Simulation summary

## hexagonal V₃SiC₂ [P6₃/mmc, no. 194]
r2SCAN meta-GGA results
formation energy: -0.57 eV/atom

## orthorhombic InTiWN₂ [Cmcm, no. 63]
r2SCAN meta-GGA results
formation energy: -0.91 eV/atom

## orthorhombic AgBi₂TaS₆ [Pmc2₁, no. 26]
r2SCAN+rVV10 results
formation energy: -0.56 eV/atom

## triclinic MnV₃O₆ [P1, no. 1]
r2SCAN+U results
formation energy: -2.41 eV/atom

## hexagonal TiWC₂ [P6₃/mmc, no. 194]
r2SCAN meta-GGA results
formation energy: -0.61 eV/atom

## cubic RbSrLuTeO₆ [F-43m, no. 216]
r2SCAN meta-GGA results
formation energy: -2.48 eV/atom

## triclinic HfTi₂N₄ [P-1, no. 2]
r2SCAN meta-GGA results
formation energy: -1.69 eV/atom

## monoclinic CuCF₆ [P2₁, no. 4]
r2SCAN+rVV10 results
formation energy: -1.92 eV/atom